According to PBEsol, Pb₄SeTe₂S (Cmmm) (remark: doubtful: the cell and its end members may not have kept one structure) has a mixing enthalpy with respect to Cmmm Pb₄SeTe₃ and Cmmm Pb₄SeS₃ of 49.93 meV/atom. According to MS2, Pb₄SeTeS₂ (Cmmm) (remark: doubtful: it includes the strain energy of another functional's geometry) has a mixing enthalpy with respect to Cmmm Pb₄SeTe₃ and Cmmm Pb₄SeS₃ of 37.56 meV/atom.